First-principles data

Calculations on the (10-11) surface plane of tristrontium dibismuthide in #167 (10.4 Å film) with DFT-PBEsol yield an ionization potential of 3.4 eV.
With DFT-r2SCAN, we obtain for CsRbPdH4 in #118 a shear modulus (Hill average) of 5.32 GPa, a Young's modulus (Hill average) of 14.10 GPa, an energy of mixing from Cs2PdH4 and Rb2PdH4 in the P42/mnm structure of 7.047 meV/atom, a Poisson's ratio (Hill average) of 0.325, a longitudinal speed of sound in a polycrystal of 2.452 km/s and a transverse speed of sound in a polycrystal of 1.250 km/s.
Calculations on Sc4RhPd2Au in #166 with DFT-HSE06 yield a density of states within about 0.4 eV of the Fermi level of 0.475 states/eV per atom.
Calculations on Mn substituting for Mg in MgRu2Ge2 in I4/mmm (1 in 5) with DFT-r2SCAN yield a lattice constant a of 4.209 Å, a lattice constant c of 9.530 Å, a mean distance from the doped site to its 18 nearest neighbours of 3.232 Å and a change in volume per atom of -0.367 %.
With DFT-PBEsol, we obtain for a Cd_Cu center in ScCuSnS3 in #11 (1 in 6) a substitution energy of 1.3 eV.
Calculations on the (001) surface plane of PtPd8Sn2 in #71 (5.9 Å film) with MACE-MPA-0 (machine-learned potential) yield a surface energy of 1.3 J/m2.
Calculations on a neutral H interstitial in Cu2Si in P-62m (27-atom cell) with DFT (LDA) yield a density of states within about 0.4 eV of the Fermi level of 0.269 states/eV per atom.
Calculations on Ir3Ni in #123 with DFT-r2SCAN yield a lattice constant a of 2.704 Å and a lattice constant c of 7.283 Å.
Calculations on a 2D slab of SbSeCl in #12 (4 layers) with HSE06+D3 yield a calculated smallest direct gap of 1.759 eV.
With r2SCAN+rVV10, we obtain for a neutral Fe_Cr center in Cr2FeGaN in #123 (30-atom cell, from the pure elements) a formation energy of 0.3 eV.
Calculations on Zr2Au2AlGa in #115 with DFT-HSE06 yield an electron effective mass of 0.35 m_e.
With DFT-PBEsol, we obtain for the (111) surface plane of Sc6In2N in #225 (5.1 Å film) a density of states within about 0.2 eV of the Fermi level of 1.409 states/eV per atom.